## intermetallic Co2ZnAl (P4/mmm, tetragonal)
r2SCAN meta-GGA results
remark: The state that began with all its spins parallel has lost its moments, and lies 13 meV per spin above this order in r2SCAN, which is far less than parallel spins do in the model. So its spins don't follow the model, and none of these values can be relied on
TCW: -716 K

## BaPtGe2 (Cmcm)
r2SCAN meta-GGA results
EFG tensor eigenvalue Vzz for Pt: 8.89 ×10²¹ V/m²
platinum electric field gradient (EFG) asymmetry parameter: 0.72

## zirconium(IV) fluoride (P2_1/c, monoclinic), Nb(Zr)
r2SCAN with HSE06 band edges results
classical activation barrier to radiationless hole capture at a centre of charge 0: 3.11 eV

## intermetallic CoRh4Ga3 (Pmmm, orthorhombic)
r2SCAN meta-GGA results
average QTAIM atomic volume of Co: 10.5 Å^3
average QTAIM atomic volume of Rh: 16.1 Å^3
average QTAIM atomic volume of Ga: 10.7 Å^3

## AuSb2S2 (P2_1/m, monoclinic), p-type carriers
r2SCAN+SOC results
remark: The undoped crystal's own electrons and holes change the coefficient by 10 μV/K or more up to 10²¹ per cm³ at 300 K, up to 10²¹ at 600 K and up to 10²¹ at 900 K, and the second set's often at heavier doping and lower temperature too. Those values hang on the overlap, and on giving electrons and holes the same relaxation time. r2SCAN can close a real gap. HSE06 gives these bands no gap
maximum S²σ/τ at 600 K: 0.17 ×10¹⁰ W/(m K² s)
maximum S²σ/τ at 900 K: 0.32 ×10¹⁰ W/(m K² s)

## CaIrB2O6 (R-3, rhombohedral)
r2SCAN meta-GGA results
O c-axis RMS displacement at 298 K: 0.097 angstrom
u_rms,⊥c(O, 298 K): 0.076 angstrom

## Sc2Cu2Sr3O5S2 (I4/mmm, tetragonal), structure relaxed at the r²SCAN level
G₀W₀@HSE06 results
calculated Eg: 3.66 eV
experimental value: band gap 3.14 eV (undoped)

## NaAuO (I4/mmm)
r2SCAN meta-GGA results
EFG tensor eigenvalue Vzz for Au: -36.5 ×10²¹ V/m²
gold electric field gradient (EFG) asymmetry parameter: 0.18

## V3CP (Cmcm, orthorhombic)
r2SCAN meta-GGA results
lowest plasmon energy ħω_pl: 21.49 eV
hyperbolic window width: 0.00 eV

## intermetallic Nb5Mo4Au (P4/mmm, tetragonal)
r2SCAN meta-GGA results
EFG tensor eigenvalue Vzz for Au: -12.9 ×10²¹ V/m²
gold electric field gradient (EFG) asymmetry parameter: 0.00
magnitude of the Au quadrupole coupling constant: 171 MHz
max. NQR freq. (Au): 85.6 MHz

## intermetallic Mg3Au2 (P-3m1, trigonal)
r2SCAN meta-GGA results
EFG tensor eigenvalue Vzz for Au: -6.61 ×10²¹ V/m²
gold electric field gradient (EFG) asymmetry parameter: 0.00
magnitude of the Au quadrupole coupling constant: 87.4 MHz
max. NQR freq. (Au): 43.7 MHz

## P42/mnm MgF2(100) on R-3m Bi2Te3(0001)
r2SCAN+rVV10 with HSE06 band edges results
valence band offset of the film with respect to the substrate: -6.15 eV
conduction band offset of the film with respect to the substrate: 3.40 eV

## La2IrPt3Si4 (P-4m2)
r2SCAN meta-GGA results
magnitude of the Ir quadrupole coupling constant: 344 MHz
max. NQR freq. (Ir): 172 MHz

## FeCo3 (P4/nmm)
r2SCAN+SOC results
local orbital moment on Fe for spin quantisation along the c axis: 0.051 Bohr magnetons
Fe orbital moment for magnetization along the a axis: 0.051 Bohr magnetons

## LaAu2Al5 (Immm)
r2SCAN meta-GGA results
magnitude of the Au quadrupole coupling constant: 15.9 MHz
max. NQR freq. (Au): 8.20 MHz

## intermetallic Ti4IrBi2 (I4/mcm, tetragonal)
r2SCAN meta-GGA results
EFG tensor eigenvalue Vzz for Ir: -10.8 ×10²¹ V/m²
iridium electric field gradient (EFG) asymmetry parameter: 0.23

## intermetallic Y3Mg3Pd2Au (P-62m, hexagonal), Au-197 Mossbauer data
r2SCAN meta-GGA results
Au Mössbauer ΔEQ: 0.72 mm/s
EFG tensor eigenvalue Vzz for Au: 6.81 ×10²¹ V/m²
gold electric field gradient (EFG) asymmetry parameter: 0.00

## La3CoInS7 (P63)
r2SCAN meta-GGA results
magnetization M: 0.00 μ_B/atom

## VNi3Ir (Cm)
r2SCAN meta-GGA results
EFG tensor eigenvalue Vzz for Ir: -10.4 ×10²¹ V/m²
iridium electric field gradient (EFG) asymmetry parameter: 0.11

## Ir2AuZn8 (Cmmm), 193Ir Mössbauer spectrum
r2SCAN meta-GGA results
Ir Mössbauer ΔEQ: -1.11 mm/s
EFG tensor eigenvalue Vzz for Ir: -6.55 ×10²¹ V/m²
iridium electric field gradient (EFG) asymmetry parameter: 0.80

## anti-Ruddlesden-Popper Ca4Sb2O (I4/mmm)
HSE06+SOC results
intrinsic carrier concentration ni at T = 600 K: 4.2e+13 per cm³

## cesium lead iron chloride (CsPbFe2Cl8) (P-1, triclinic)
HSE06 hybrid DFT results
calculated Eg: 0.43 eV

## h-barium metatitanate, Ta(Ti), 2a site at x = 0, y = 0, z = 0, growth conditions giving the lowest defect formation energy
r2SCAN with HSE06 band edges results
remark: further charges may be stable; The perfect crystal gains by a distortion that a defect or a carrier set off in another calculation, so it is probably unstable at 0 K, and these numbers are for the undistorted form
formation energy (charge 0, Fermi level at VBM): 0.19 eV

## AgMoO6P (P2_1/c, monoclinic), Nb(Mo), 4e position (0.38, 0.6, 0.13), grown under conditions most conducive to this defect
r2SCAN with HSE06 band edges results
formation energy (charge +1, Fermi level at VBM): 1.72 eV
formation energy (charge 0, Fermi level at VBM): 1.73 eV
formation energy (charge -1, Fermi level at VBM): 2.93 eV